Calculated properties

When PrY7V8O32 (space group I-4) is calculated with r2SCAN, the formation energy from the elements is -3.26 eV per atom. We ran r2SCAN on hexagonal NbHf7 (space group P-6m2) (no spin) and found that its formation energy from the elements is 0.07 eV per atom. When CdAlSbS (space group R3m) is calculated with r2SCAN, the formation energy from the elements is -0.58 eV per atom. When HfVF6 (space group Fm-3m) is calculated with r2SCAN, the formation energy from the elements is -3.69 eV per atom. We ran r2SCAN+D4 on alpha-GeSe (space group Pnma) and found that its formation energy from the elements is -0.22 eV per atom. Experimentally, it has a formation enthalpy of -50.3 kJ/mol (298.15 K). We ran r2SCANh on cubic ZnY2S4 (space group Fd-3m) and found that its formation energy from the elements is -1.99 eV per atom. When tetragonal Zn2AgBO4 (space group I-42m) is calculated with r2SCAN, the formation energy from the elements is -1.63 eV per atom. We ran r2SCAN on triclinic Ga2BaSiSe6 (space group P1) and found that its formation energy from the elements is -1.05 eV per atom. We ran HSE06 on monoclinic Cu16Gd15SbO48 (space group Cm) and found that its formation energy from the elements is -1.91 eV per atom. We ran r2SCAN on orthorhombic ThTb3N4 (space group Cmmm) and found that its formation energy from the elements is -1.90 eV per atom. When Gd2NiP2 (space group P63/mmc) is calculated with r2SCAN, the formation energy from the elements is -1.47 eV per atom. We ran r2SCAN+rVV10 on rhombohedral Ga2BaI6 (space group R3) and found that its formation energy from the elements is -1.03 eV per atom. When Na4CoO3 (space group Cc) is calculated with r2SCAN+U, the formation energy from the elements is -1.42 eV per atom. We ran HSE06 on orthorhombic Al2GeO5 (space group Cmcm) and found that its formation energy from the elements is -2.57 eV per atom. We ran r2SCAN+rVV10 on tetragonal Ta4GeB (space group P4/mcc) and found that its formation energy from the elements is -0.54 eV per atom. We ran PBE0 on Ca23ZnTi4O32 (space group Cmmm) and found that its formation energy from the elements is -3.05 eV per atom. We ran r2SCAN+rVV10 on monoclinic CdGe3Te4 (space group Pm) and found that its formation energy from the elements is -0.12 eV per atom. We ran r2SCAN on tetragonal InTa3 (space group P4/mmm) and found that its formation energy from the elements is 0.00 eV per atom. When Sc2PdAl (space group P4/mmm) is calculated with r2SCAN, the formation energy from the elements is -0.70 eV per atom. When monoclinic Nb8InGd7O32 (space group C2) is calculated with r2SCAN, the formation energy from the elements is -3.29 eV per atom. When tetragonal SnNi4La2Sb3 (space group P-4m2) is calculated with r2SCAN, the formation energy from the elements is -0.73 eV per atom. When NbS3-I (space group P-1) is calculated with r2SCAN, the formation energy from the elements is -0.93 eV per atom. When triclinic Ni8Ge16B (space group P1) (no spin) is calculated with r2SCAN, the formation energy from the elements is 0.00 eV per atom. When tetragonal La2CaO2 (space group I4/mmm) is calculated with r2SCAN, the formation energy from the elements is -2.43 eV per atom. We ran r2SCAN+U on monoclinic FeMnLaCaO6 (space group Pc) and found that its formation energy from the elements is -2.72 eV per atom. When hexagonal DyNdTe2 (space group P63mc) is calculated with r2SCAN+rVV10, the formation energy from the elements is -1.64 eV per atom. We ran r2SCAN on triclinic Sn2Pd13 (space group P-1) and found that its formation energy from the elements is -0.29 eV per atom. When orthorhombic PaRb3Se4 (space group Cmmm) is calculated with r2SCAN+rVV10, the formation energy from the elements is -1.55 eV per atom. When tetragonal Co2CaAs2 (space group I4/mmm) is calculated with r2SCAN, the formation energy from the elements is -0.60 eV per atom. When orthorhombic Ir3Y2Ge5 (space group Ibam) is calculated with r2SCAN, the formation energy from the elements is -0.78 eV per atom. We ran r2SCAN+rVV10 on AuSi (space group Pnma) and found that its formation energy from the elements is 0.14 eV per atom. We ran r2SCAN on GaTi2N MAX phase and found that its formation energy from the elements is -1.33 eV per atom.